First-principles data

Ga₄ZnMgO₈ (F4̄3m) | SevenNet-0+D3(BJ) (machine-learned potential) | incompressibility: 171 GPa
CuKF₂ (P4/mmm) | optB88-vdW | incompressibility: 53 GPa
AlSc₂InS₆ (R3) | MACE-MPA-0 (machine-learned potential) | incompressibility: 80 GPa
PtIrMo₄Nb₂ (Pm) | DFT-LDA | incompressibility: 283 GPa
AlWN₂ (P3m1) | GGA-PBE | incompressibility: 241 GPa
Ge3C (P-3m1) | PET-MAD-S 1.6 (machine-learned potential) | incompressibility: 99 GPa
Ga₄P₃N (P4̄3m) | SevenNet-l3i5 (machine-learned potential) | incompressibility: 86 GPa
HfN (Fm3̄m), on the lattice of TiN | GGA-PBE | incompressibility: 587 GPa; vs measured: unstrained HfN (rock salt, Fm-3m): bulk modulus 306 GPa